- Ca₄MgAg₅ in P4/mmm, In incorporated on the Mg sublattice, site fraction 1/4: DFT (PBEsol) mean density of states in a window of roughly ±0.4 eV centred on E_F 0.545 states/eV per atom
- NbCo₂Cu in Fm3̄m, Ni incorporated on the Cu sublattice, site fraction 1/8: r2SCAN meta-GGA mean density of states in a window of roughly ±0.4 eV centred on E_F 0.615 states/eV per atom